Calculated properties

bare rutile SnO2(110), ordered monolayer of the carboxylic acid C9H18O2 (R-COOH → RCOO* + H*, R = octyl, H* on a surface anion), 3.11 molecules per nm², 2 per cell by rev-vdW-DF2 (remark: sensitive to the slab's thickness) -> no. of gauche bonds in tails 0 per cell, mean molecule–substrate bond count 1.5 per molecule, mean bonding distance between oxygen in the molecule and tin in the surface 2.15 Å
bare tetragonal SrTiO3(001), SrO-ended, ordered monolayer of the sulfonic acid C4H10O3S (R-SO3H → RSO3* + H*, R = butyl, H* on a surface anion), grafting density 4.95 molecules/nm², 3 per simulation cell by rev-vdW-DF2 -> no. of gauche bonds in tails 0 per cell, mean molecule–substrate bond count 4 per molecule, mean bonding distance between oxygen in the molecule and strontium in the surface 2.72 Å
clean Ni(111) single-crystal surface, ordered monolayer of the phosphonic acid C8H19O3P (R-PO(OH)2 → RPO3* + H2, R = octyl), grafting density 4.81 molecules/nm², 1 per simulation cell by rev-vdW-DF2 -> no. of gauche bonds in tails 0 per cell, mean molecule–substrate bond count 4 per molecule, mean bonding distance between oxygen in the molecule and nickel in the surface 1.99 Å
bare Ru(0001), ordered monolayer of the phosphonic acid C6H6F9O3P (R-PO(OH)2 → RPO3H* + ½ H2, R = 1H,1H,2H,2H-perfluorohexyl), 3.17 molecules per nm², 2 per cell by rev-vdW-DF2 -> no. of gauche bonds in tails 0 per cell, mean molecule–substrate bond count 3 per molecule, mean bonding distance between oxygen in the molecule and ruthenium in the surface 2.27 Å
bare α-Al2O3(1-102), ordered monolayer of the thiol C12H26S (R-SH → RS* + H*, R = dodecyl, H* on a surface anion), 4.11 molecules per nm², 1 per cell by rev-vdW-DF2 -> no. of gauche bonds in tails 0 per cell, mean molecule–substrate bond count 1 per molecule, distance from the adsorbed molecule's S to the surface Al it is bonded to 2.31 Å
bare RuAl(110) surface, ordered monolayer of the phosphonic acid C8H19O3P (R-PO(OH)2 → RPO3* + H2, R = octyl), grafting density 3.19 molecules/nm², 2 per simulation cell by rev-vdW-DF2 (remark: r2SCAN+rVV10's magnetism here may be an artefact; the molecules pull a cation off the surface, and may etch it) -> no. of gauche bonds in tails 0 per cell, mean molecule–substrate bond count 3.5 per molecule, mean bonding distance between oxygen in the molecule and aluminum in the surface 1.83 Å, distance from the adsorbed molecule's O to the surface Ru it is bonded to 2.24 Å
bare monoclinic ZrO2(-111), ordered monolayer of the thiol C11H25NS (R-SH → RS* + H*, R = 11-aminoundecyl, H* on a surface anion), 2.25 molecules per nm², 1 per cell by rev-vdW-DF2 -> no. of gauche bonds in tails 0 per cell, mean molecule–substrate bond count 2 per molecule, mean bonding distance between sulfur in the molecule and zirconium in the surface 2.75 Å